First-principles data

DFT-LDA run on tetragonal Ni3P finished: spin moment at the Ni site = 0.00 μB
SCAN run on MoSi2-type OsAl2 finished: formation energy from the elements = -0.70 eV atom⁻¹